Compound	Space group	System	Method	Remark	Result
Se1 Te1 Zn2	P3m1	-	MACE-MPA-0 (machine-learned potential)	-	energy of formation -0.6 eV per atom
La1 Mg4 Na1 Sb4	P2/m	-	DFT (LDA)	-	mean electron mass 0.32 electron masses
Al1 Ga1 N3 Y1	Imm2	+0.8% (001) biaxial strain	PET-OMat-S (machine-learned potential)	-	volume 11 Å³ per atom
C1 Mo1 N1 Nb1	P3m1	-	DFT-PBEsol	-	volume 11 Å³ per atom
Cd1 Mg1 S2	P3m1	-	DFT (LDA)	-	lowest optical phonon at the zone centre (negative if imaginary) 60.69 cm⁻¹
Hf1 Se4 Zr1	I-4m2	-	PET-OMat-S (machine-learned potential)	-	bulk modulus 43 GPa
Cd3 Pd3 Sb2	Pm	+2% (010) biaxial strain	PET-OMat-S (machine-learned potential)	-	energy relative to the unstrained cell 3.179 meV/atom; mean in-plane stress, positive in tension 1.099 GPa
Co1 Ni2 Pt1	R3m	-	EAM (force field)	without LO-TO splitting	top optical phonon 299 cm⁻¹
Se1 Te1 V1	-	two-dimensional (2D) nanosheet, uniaxial ΔL/L<sub>0</sub> = +1.5% along the in-plane direction orthogonal to a shortest lattice vector	DFT (LDA)	-	density of states within about 0.2 eV of the Fermi level 0.886 states/eV per atom; spin polarisation near the Fermi level -3.23 %; largest spin moment on one atom 0.471 μB
Al1 Ga1 In2 N4	Cm	-	BLYP	-	hole mass (harmonic mean over directions) 0.328 m_e
In1 N2 Sc1	C2/m	-	DFT-PBE	-	computed band gap 1.4 eV
S5 Ta2	Pmmn	-	MACE-MPA-0 (machine-learned potential)	doubtful: it relaxed to a cell whose proportions differ from the given one's by over 8%	volume 30 Å³ per atom
CuAu-ordered GaAlN<sub>2</sub>	P-4m2	+3% (110) biaxial strain	GW (G₀W₀@PBE)	-	computed smallest direct gap 3.642 eV
Ge1 Ru4 Si3	R3	+1.5% (0001) biaxial strain	DFT (LDA)	doubtful: the gap is so narrow that the bands may be crossed or inverted	computed band gap 0.1 eV
Al7P4As3	R3m	R3m order with 29% unlike pairs	GFN1-xTB (tight binding)	doubtful: it includes the strain energy of another functional's geometry	energy relative to the R3m order with 43% unlike pairs 5.548 meV/atom
Na3OCl	Pm-3m	+2% biaxial strain in the (001) plane	DFT (r2SCAN)	-	static permittivity 19